[r²SCANh] 3R-cuprous aluminate: enthalpy of formation = -2.33 eV atom⁻¹